First-principles data

At the r2SCAN+rVV10 level, face-centered cubic Pt (111) with a cubic Laves phase YNi2 (111) overlayer, lattice match 2 shows a work of separation of 4.58 J m⁻², a minimum interfacial distance of 2.62 Å and an interfacial contact potential of -2.06 eV.